Relaxed structures from a DFT study of O on N's site next to Sc on Al's site in AlN (P63mc)

They can include metastable forms, forms that only their symmetry keeps from distorting, and reference structures, such as a clean host or a free molecule. Many lattices were held, and may come from another functional. Learned potentials proposed many of the starting structures, and made any amorphous part.

A supercell with the defect (79 Al, 79 N, 1 O and 1 Sc atoms, charge +1), relaxed in r2SCAN:
160
Lattice="-12.4285 0 0 6.2142 -5.3817 9.9579 -1.5536 13.4542 0" pbc="T T T"
Al -12.368 1.88 0.005
Al -3.168 1.881 0.005
Al -10.861 4.504 0.005
Al -7.77 4.481 0.004
Al -4.673 4.506 0
Al -1.554 4.514 0.001
Al -12.418 7.169 0.007
Al -9.318 7.177 0.008
Al -6.226 7.165 0.008
Al -3.109 7.18 0.001
Al -4.687 9.827 0.004
Al -1.528 9.826 0.003
Al -10.868 9.861 0.005
Al -7.774 9.862 0.007
Al -12.387 12.541 0.006
Al -6.256 12.542 0.006
Al -9.321 12.557 0.006
N -10.874 -0.898 1.9
N -7.767 -0.894 1.903
N -4.662 -0.897 1.9
N -9.327 1.791 1.892
N -6.209 1.792 1.893
N -3.091 1.791 1.874
N -0.016 1.791 1.874
N -10.876 4.485 1.903
N -7.768 4.483 1.904
N -4.658 4.483 1.896
N -1.554 4.487 1.895
N -9.321 7.176 1.913
N -6.218 7.17 1.91
N -3.107 7.177 1.899
N 0.004 7.172 1.909
N -10.872 9.866 1.911
N -7.77 9.866 1.912
N -4.663 9.864 1.901
N -1.552 9.864 1.901
N -1.554 -0.89 1.975
Al -10.876 0.894 2.488
Al -7.767 0.9 2.488
Al -4.66 0.895 2.488
Al -1.554 0.907 2.531
Al -9.321 3.585 2.489
Al -6.212 3.587 2.488
Al -3.105 3.597 2.493
Al -0.004 3.597 2.492
Al -10.872 6.28 2.502
Al -7.771 6.276 2.501
Al -4.659 6.278 2.49
Al -1.555 6.282 2.491
Al -9.321 8.967 2.503
Al -6.216 8.966 2.493
Al -3.107 8.969 2.492
Al 0.001 8.967 2.493
Al -10.871 11.662 2.494
Al -7.771 11.662 2.494
Al -4.672 11.651 2.51
Al -1.542 11.651 2.509
N -9.322 -1.784 4.392
N -6.213 -1.785 4.392
N -3.112 -1.796 4.402
N 0.005 -1.795 4.402
N -7.767 0.904 4.386
N -4.653 0.903 4.383
N -1.554 0.909 4.408
N 1.547 0.903 4.383
N -9.322 3.585 4.384
N -6.21 3.588 4.385
N -3.106 3.587 4.386
N -0.003 3.586 4.384
N -7.773 6.28 4.411
N -4.658 6.277 4.387
N -1.555 6.277 4.387
N 1.559 6.281 4.412
N -9.321 8.971 4.424
N -6.212 8.972 4.392
N -3.107 8.971 4.392
N -0.002 8.972 4.392
Al -7.767 -0.887 4.975
Al -4.658 -0.888 4.981
Al -1.554 -0.896 4.979
Al 1.55 -0.888 4.981
Al -9.323 1.795 4.977
Al -6.211 1.796 4.976
Al -3.109 1.801 4.993
Al 0.001 1.799 4.992
Al -7.766 4.474 4.973
Al -4.66 4.485 4.979
Al -1.555 4.485 4.981
Al 1.553 4.475 4.974
Al -9.321 7.173 5.002
Al -6.206 7.176 4.972
Al -3.107 7.175 4.977
Al -0.008 7.177 4.973
Al -7.754 9.879 4.968
Al -4.658 9.866 4.984
Al -1.556 9.867 4.984
Al 1.54 9.879 4.967
N -6.202 -3.568 6.879
N -3.107 -3.586 6.885
N -0.001 -3.586 6.885
N 3.095 -3.568 6.879
N -7.767 -0.888 6.876
N -4.655 -0.887 6.878
N -1.555 -0.896 6.879
N 1.548 -0.886 6.878
N -6.21 1.792 6.874
N -3.106 1.798 6.885
N -0.003 1.794 6.883
N 3.105 1.793 6.877
N -7.766 4.47 6.868
N -4.659 4.485 6.879
N -1.554 4.485 6.88
N 1.55 4.471 6.868
N -6.202 7.181 6.868
N -3.107 7.178 6.875
N -0.013 7.182 6.869
N -9.322 7.194 6.97
Al -7.724 6.251 7.445
Al 1.509 6.252 7.446
Al -9.321 9.031 7.356
Al -6.207 -1.764 7.458
Al -3.105 -1.79 7.467
Al -0.003 -1.789 7.467
Al 3.101 -1.764 7.456
Al -7.766 0.908 7.466
Al -4.657 0.905 7.473
Al -1.556 0.896 7.473
Al 1.55 0.906 7.472
Al -6.207 3.581 7.469
Al -3.106 3.589 7.476
Al -0.007 3.582 7.474
Al 3.106 3.585 7.466
Al -4.651 6.276 7.467
Al -1.563 6.277 7.467
Al -6.207 8.967 7.457
Al -3.107 8.968 7.466
Al -0.008 8.969 7.457
O 4.661 -4.249 9.28
N -7.648 6.205 9.327
N 1.433 6.205 9.327
N -4.688 -4.491 9.364
N -1.553 -4.486 9.368
N 1.581 -4.49 9.364
N -6.211 -1.759 9.36
N -3.111 -1.798 9.37
N 0.003 -1.795 9.368
N 3.104 -1.759 9.357
N -4.653 0.9 9.372
N -1.559 0.888 9.374
N 1.55 0.907 9.371
N 4.662 0.911 9.367
N -6.195 3.567 9.37
N -3.106 3.585 9.375
N -0.02 3.565 9.373
N 3.106 3.593 9.368
N -4.639 6.275 9.368
N -1.575 6.275 9.368
Sc 3.107 7.191 9.873
Al -3.104 -3.588 9.955
Al -0.003 -3.586 9.955
